* ordered SnS1.6Se0.4 (P-3m1): PBE+D3(BJ) ΔHf -0.5 eV atom⁻¹
* GeSb2S4 (I-4m2): r2SCAN+SOC (remark: doubtful: it includes the strain energy of another functional's geometry) ΔHf -0.1 eV atom⁻¹
* AsMnPW (P3m1): r2SCAN+rVV10 (remark: not the ground state; doubtful: it includes the strain energy of another functional's geometry) ΔHf -0.3 eV atom⁻¹
* AuSbTe2O8 (P2): RPBE (remark: doubtful: it includes the strain energy of another functional's geometry) ΔHf -0.6 eV atom⁻¹